Q: What does optB88-vdW//rev-vdW-DF2 give for conversion of surface-bound cyclo[CCHCHCHCHCH] to cyclo[CCCHCHCHCH] by O adatoms, with OH* as co-product, on Ru(101̄5) (remark: the same calculation in rev-vdW-DF2 missed its lab check)?
A: The activation barrier from the separately adsorbed reactants is 1.67 eV.